* clean Cu(110) surface, reaction Hf(NMe2)4 → C8H23HfN4* + H* (by C-H scission; Hf(NMe2)4 = tetrakis(dimethylamido)hafnium) at a full inhibitor layer of aniline (bound by aniline → C6H6N* + ½ H2; 3.7 per nm²), 1.08 nm² cell, gas at 10 Pa: transition-state theory on optB88-vdW//r²SCAN+rVV10 (remark: not checked against measurements; assumes that the H is carried off; with estimated vibrations) log10 of the net rate per site in s⁻¹, ignoring competing reactions (150 °C) -9.3, log10 of the net rate per site in s⁻¹, ignoring competing reactions (250 °C) -8.6, log10 of the net rate per site in s⁻¹, ignoring competing reactions (350 °C) -8.0
* amorphous HfO2 with 6.7 OH per 100 Å² of surface, reaction O-[C6H12BO2]* + Hf(NMe2)4 → O-Hf(NMe2)3* + [C6H12BO2]NMe2 (Hf(NMe2)4 = tetrakis(dimethylamido)hafnium) at a full inhibitor layer of pinacolborane (bound by HBpin + H* → BC6H12O2* + H2; 3.3 per nm²), less one molecule per cell,, 1.19 nm² cell, gas at 10 Pa: transition-state theory on r²SCAN+rVV10 (remark: not checked against measurements; from a constrained structure, not a true saddle; one patch of a glass that a learned potential made; the true top may be higher; with estimated vibrations) Arrhenius activation energy of the reaction from the adsorbed state (250 °C) 1.42 eV, log10 of the prefactor of the reaction from the adsorbed state in s⁻¹ (250 °C) 7.5, log10 of the rate constant of the reaction from the adsorbed state in s⁻¹ (250 °C) -6.1, log10 of the reverse rate constant in s⁻¹ (250 °C) 8.1, log10 of the reaction probability per collision (250 °C) -17.4
* a-SiO2 at 4.1 OH nm⁻² with surface-bound O-Ru(EtCp)* from the Ru(EtCp)(pyrrolyl) + O-H* ligand-exchange step with pyrrole elimination, H2 adsorbed, 1.45 nm² cell: transition-state theory on rev-vdW-DF2//r²SCAN+rVV10 (remark: not checked against measurements; one patch of a glass that a learned potential made; the precursor's own reaction is doubtful; the slab has a lower form) Arrhenius activation energy of molecular desorption (250 °C) 0.27 eV, log10 of the rate constant of molecular desorption in s⁻¹ (150 °C) 12.0, log10 of the rate constant of molecular desorption in s⁻¹ (250 °C) 12.6, log10 of the rate constant of molecular desorption in s⁻¹ (350 °C) 13.0
* amorphous Al2O3 with 7.2 OH per 100 Å² of surface, H2 adsorbed on a full inhibitor layer of 2,2,6,6-tetramethyl-3,5-heptanedione (enol) (bound by Hthd + OH* → C11H19O2* + H2O; 1.8 per nm²), 1.11 nm² cell: optB88-vdW//r²SCAN+rVV10 (remark: r2SCAN+rVV10 missed its lab check on layers' densities and losses; one patch of a glass that a learned potential made; the slab has a lower form) molecular adsorption energy (negative if bound) -0.15 eV
* bare W(110), reaction MoCl5 → MoCl5* (between the inhibitors) at a full inhibitor layer of butanethiol (bound by BuSH → C4H9S* + ½ H2; 6.1 per nm²), less one molecule per cell,, 1.48 nm² cell: rev-vdW-DF2//r²SCAN+rVV10 (remark: not checked against measurements; the adsorbed precursor is ionized, so this holds only at about one per cell; the inhibitors move aside, over an unknown barrier; the reference layer relaxed to a lower form; the top may be a constrained point on the way into the layer) activation barrier (from the adsorbed state) 0.76 eV
* clean Ru(0001) surface, reaction C3H4F3S* → C3H4F3* + S* at a full inhibitor layer of CF3C2H4SH (bound by CF3C2H4SH → C3H4SF3* + ½ H2; 5.7 per nm²), 1.57 nm² cell: rev-vdW-DF2//r²SCAN+rVV10 (remark: r2SCAN+rVV10 missed its lab check on layers' densities and losses) activation barrier 0.82 eV
* clean TiN(100) surface, reaction Ru(cymene)(chd) → Ru(cymene)* + chd* (Ru(cymene)(chd) = (1,3-cyclohexadiene)(p-cymene)ruthenium) at a full inhibitor layer of acetylacetone (enol) (bound by Hacac → C5H7O2* + ½ H2; 3.4 per nm²), less one molecule per cell,, 1.78 nm² cell: rev-vdW-DF2//r²SCAN+rVV10 (remark: not checked against measurements; from a constrained structure, not a true saddle; its electronic state is in doubt) activation barrier (from the adsorbed state) 5.17 eV
* bare Pt(111), reaction [C5H4N]* + MoO2Cl2 → Cl* + [C5H4N]MoO2Cl* at a full inhibitor layer of pyridine (bound by pyridine → C5H4N* + ½ H2; 4.2 per nm²), 1.67 nm² cell, gas at 10 Pa: transition-state theory on optB88-vdW//r²SCAN+rVV10 (remark: not checked against measurements; an unconfirmed saddle; the adsorbed precursor is ionized, so this holds only at about one per cell; with estimated vibrations) log10 of the rate constant of the reaction from the adsorbed state in s⁻¹ (400 °C) -2.4
* clean Mo(110) surface, reaction MoCl5 → MoCl4* + Cl* at a full inhibitor layer of butyltrihydroxysilane (bound by Si(nBu)(OH)3 → SiC4H11O3* + ½ H2; 5.2 per nm²), less one molecule per cell,, 1.54 nm² cell: r²SCAN+rVV10 (remark: not checked against measurements; the reference layer relaxed to a lower form) reaction energy (from the separated reactants to the adsorbed products) -2.04 eV
* clean (010) surface of orthorhombic NiSi (Pnma, b < a and b < c), reaction Hf(NEtMe)4 → HfC9H24N3* + C3H8N* (Hf(NEtMe)4 = tetrakis(ethylmethylamido)hafnium), 2.26 nm² cell: optB88-vdW//r²SCAN+rVV10 (remark: r2SCAN+rVV10 missed its lab check on barriers; the slab has a lower form) activation barrier (from the adsorbed state) 0.11 eV, transition-state energy (relative to the separated reactants) -2.40 eV
* a-Si3N4 with an areal density of 4.3 per nm² for NH2 and 4.3 per nm² for NH, tetrakis(dimethylamido)hafnium adsorbed on a full inhibitor layer of (3-aminopropyl)triethoxysilane (bound by APTES → SiC9H22NO3* + H*; 1.7 per nm²), 1.16 nm² cell: optB88-vdW//r²SCAN+rVV10 (remark: not checked against measurements; one patch of a glass that a learned potential made; the reference layer relaxed to a lower form; the slab has a lower form) molecular adsorption energy (negative if bound) -1.28 eV
* amorphous MoO3 with 4.1 OH/nm² (model of the native oxide on Mo), reaction O-[C4H12NSi]* + MoCl5 → O-MoCl4* + [C4H12NSi]Cl at a full inhibitor layer of bis(dimethylamino)dimethylsilane (bound by SiMe2(NMe2)2 + H* → SiC4H12N* + C2H7N; 2.0 per nm²), 1.46 nm² cell, gas at 10 Pa: transition-state theory on optB88-vdW//r²SCAN+rVV10 (remark: not checked against measurements; a structure isn't fully relaxed; one patch of a glass that a learned potential made; with estimated vibrations) log10 of the rate constant of the reaction from the adsorbed state in s⁻¹ (400 °C) 6.8
* H-terminated 4H-SiC(0001) (one H per surface Si atom), reaction Si-H* + Hf(OtBu)4 → Si-OtBu* + HfH(OtBu)3 (Hf(OtBu)4 = tetrakis(tert-butoxo)hafnium), 1.56 nm² cell: r²SCAN+rVV10 (remark: on the hexagonally stacked one of this polytype's two terraces) Si-O distance at the transition state (a bond that the reaction forms) 2.15 Å, Hf-H distance at the transition state (a bond that the reaction forms) 2.05 Å, Si-H distance at the transition state (a bond that the reaction breaks) 1.62 Å, lower bound on the transition state's imaginary frequency 98 cm-1
* Si0.5Ge0.5(100), with OH on each dimer's Si and H on its Ge, on alternate sides of the row, reaction MoF6 → MoF6* (in which the surface's Si-Ge bond parts), 1.22 nm² cell, gas at 10 Pa: transition-state theory on rev-vdW-DF2//r²SCAN+rVV10 (remark: this method missed its lab check on sticking probabilities; a spin crossing wasn't calculated; an electron probably moves on adsorption; its electronic state is in doubt; one random arrangement of the alloy; the path was followed in a higher electronic state; with estimated vibrations) Arrhenius activation energy of the reaction from the adsorbed state (250 °C) 0.76 eV, log10 of the rate constant of the reaction from the adsorbed state in s⁻¹ (250 °C) 5.0
* hydroxylated monoclinic ZrO2(-111), with 4.5 bridging OH per nm², reaction O-[C5H13O2Si]* + MoCl5 → O-MoCl4* + [C5H13O2Si]Cl* at a full inhibitor layer of trimethoxy(propyl)silane (bound by Si(nPr)(OMe)3 + H* → SiC5H13O2* + CH4O; 2.3 per nm²), less one molecule per cell,, 1.33 nm² cell, gas at 10 Pa: transition-state theory on HSE06-D3(BJ)//r²SCAN+rVV10 (remark: not checked against measurements; an unconfirmed saddle; other bonds change too; with estimated vibrations) log10 of the rate constant of the reaction from the adsorbed state in s⁻¹ (400 °C) 6.4
* amorphous InGaZnO4 with 6.9 OH per nm², reaction O-H* + Ru(tmm)(CO)3 → O-Ru(CO)3(tmm·H)* (Ru(tmm)(CO)3 = tricarbonyl(trimethylenemethane)ruthenium) at a full inhibitor layer of aniline (bound by aniline + OH* → C6H6N* + H2O; 4.3 per nm²), less one molecule per cell,, 1.16 nm² cell, gas at 10 Pa: transition-state theory on HSE06-D3(BJ)//r²SCAN+rVV10 (remark: not checked against measurements; one patch of a glass that a learned potential made; other bonds change too; the slab has a lower form; with estimated vibrations) log10 of the reverse rate constant in s⁻¹ (250 °C) 1.3